First-principles data

[harmonic transition-state theory on RPBE//rev-vdW-DF2] the reaction MoH2(EtCp)2* → MoH(EtCp)2* + H* on Mo(110) precovered with 9.1 NH per nm², 1.75 nm² cell (remark: the layer rearranges into a higher form than its reference, and a lower one may exist; an adsorbate's ring lies on the surface, and has nearly left its metal; the layer has a lower arrangement that the search missed; the barrier may be far too high, as the path may not begin at the reactant's lowest pose; may be too fast, as any rise to the separated fragments isn't counted; the reactant is unbound in this method, so this means little): log10(k1/s⁻¹), forward step, T = 200 °C = 11.4, log10(k1/s⁻¹), forward step, T = 300 °C = 11.7, log10(k1/s⁻¹), forward step, T = 400 °C = 11.9
[harmonic transition-state theory on RPBE//rev-vdW-DF2] Ru(chd)(CO)* → Ru(CO)* + chd* on Ru(10-15), chd: 1,3-cyclohexadiene (remark: an adsorbate's ring lies on the surface, and has nearly left its metal): log10(k1/s⁻¹), forward step, T = 200 °C = 7.7, log10(k1/s⁻¹), forward step, T = 300 °C = 8.8, log10(k1/s⁻¹), forward step, T = 400 °C = 9.6
[harmonic transition-state theory on RPBE//rev-vdW-DF2] the reaction CH3CH2I* → CH3CHI* + H* on Ir(111) precovered with 4.8 I per nm², 1.03 nm² cell (remark: the reactant is unbound in this method, so this means little): log10(k1/s⁻¹), forward step, T = 200 °C = -1.9, log10(k1/s⁻¹), forward step, T = 300 °C = 0.6, log10(k1/s⁻¹), forward step, T = 400 °C = 2.3
[harmonic transition-state theory on RPBE//rev-vdW-DF2] Rh(cyclo-CH2CHCHCHCHCH)* → Rh* + cyclo-CH2CHCHCHCHCH* on Rh(100) (remark: a bond is so stretched that an adsorbate may be little more than its pieces): log10(k1/s⁻¹), forward step, T = 200 °C = 9.8, log10(k1/s⁻¹), forward step, T = 300 °C = 10.3, log10(k1/s⁻¹), forward step, T = 400 °C = 10.7